Simulation summary

compound  space group  system  functional  min. optical phonon freq. at Γ (imag. as negative) [cm-1]
LiAlS2  P3m1  +3% biaxial strain in the (0001) plane, other dimensions held  WC  89.35